{"compound": "Ni2PdO4", "space_group": "Cmmm", "system": "at a temperature of 300 K", "method": "r2SCAN+U", "lattice thermal conductivity within one 100 nm grain (a) [W/(m K)]": 5.9, "lattice thermal conductivity within one 100 nm grain (b) [W/(m K)]": 6.1, "lattice thermal conductivity within one 100 nm grain (c) [W/(m K)]": 18}
{"compound": "CeSF", "space_group": "P4/nmm", "system": "at a temperature of 300 K", "method": "DFT-r2SCAN", "lattice thermal conductivity within one 100 nm grain (a) [W/(m K)]": 3.6, "lattice thermal conductivity within one 100 nm grain (b) [W/(m K)]": 3.6, "lattice thermal conductivity within one 100 nm grain (c) [W/(m K)]": 3.1}